hafnium titanium oxide glass (Ti/(Hf+Ti) = 0.41) was studied in r2SCAN meta-GGA (remark: a learned potential made the glass), where its static dielectric constant equals 21.477.
Within r2SCAN meta-GGA, Ge–Se glass (48 at.% Ge and 52 at.% Se) (remark: a learned potential made the glass) is found to have a static dielectric constant of 19.137.